rhombohedral KInC2O6 (No. 148) was studied in r²SCAN, where its ε(0) equals 6.9.
Within r²SCAN, monoclinic Mg3Zn3S2Te3Se (No. 8) is found to have an ε(0) of 8.7.
trigonal LiInRuH6 (No. 149) was studied in r²SCAN, where its ε(0) equals 20.0.
Within r²SCAN, orthorhombic lanthanum yttriate is found to have an ε(0) of 39.4. Experimentally, LaYO3 (Pnma) has a static permittivity of 29 (film, La2O3 and Y2O3 combined 1:1).